[r²SCAN] MoPt(101) surface (#123), 6.8 Å thick film: specific surface energy = 2.4 J/m2